Computed values

| Compound | System | Theory | Si-F distance at the transition state (a bond that the reaction forms) [Å] | Si-H distance at the transition state (a bond that the reaction forms) [Å] | Scissile F–H bond length in the transition structure [Å] | Scissile Si–Si bond length in the transition-state geometry [Å] | Lower limit of the transition-state imaginary vibrational frequency [cm^-1] |
|---|---|---|---|---|---|---|---|
| (110)-oriented silicon in which every top surface atom carries one H atom | etch step (*Si)(*SiH)2Si(NH2) + HF(g) → (*Si)(*SiH)SiF(NH2) + *SiH2 (HF breaking the Si-Si chain bond), 1.25 nm² surface cell | r2SCAN+rVV10 | 2.00 | 1.70 | 1.30 | 2.69 | 872 |